Computed values

1. chromium trioxide in Ama2: DFT-PBEsol computed widest gap near the Fermi level 1.788 eV, computed gap between filled and empty levels 1.788 eV; vs expt.: band gap 2.0 eV
2. CuPt-type AlInP₂, neutral H interstitial defect, cell size N_atoms = 28: DFT-PBEsol computed widest gap near the Fermi level 1.134 eV, computed gap between filled and empty levels 0.000 eV; vs expt.: Al0.5In0.5P (alloy, F-43m): smallest direct gap 2.61 eV (film, 6e+17 carriers per cm³, p-type cladding layer in laser structure, photoreflectance)
3. Ga₅P₄As in Cm: DFT-PBEsol computed widest gap near the Fermi level 1.404 eV, computed gap between filled and empty levels 1.404 eV; vs expt.: GaP0.8As0.2 (alloy, F-43m): band gap 2.06 eV (polycrystal, indirect, photovoltaic and luminescence)
4. WTeO₆ in R3̄, +1% biaxial strain in the (0001) plane, indexed on the ordered cell: mBJ computed widest gap near the Fermi level 2.418 eV, computed gap between filled and empty levels 2.418 eV